| Formula | Case | Theory | Shortest germanium–fluorine bond length [Å] | Length of the longest germanium–fluorine bond [Å] | Bond distance between germanium and the hydroxyl oxygen [Å] |
|---|---|---|---|---|---|
| [GeF$_4$(OH)$_2$]²⁻(aq) | octahedrally coordinated, singlet spin state | B3LYP-D4/C-PCM with no outer waters | 1.854 | 1.871 | 1.872 |